Computed values

RPBE gives fluorine diffusion along the Σ5 (210)[001] symmetric tilt grain boundary in fcc iridium (remark: the same calculation in r2SCAN missed its lab check) an energy difference between substitutional F and the most stable state of F there of 0.00 eV, a relative stability of the F_Ir–V_Ir pair (energy above the most stable F state there) of 0.31 eV and an excess energy of F on an interstitial site over the most favorable F configuration there of 0.34 eV.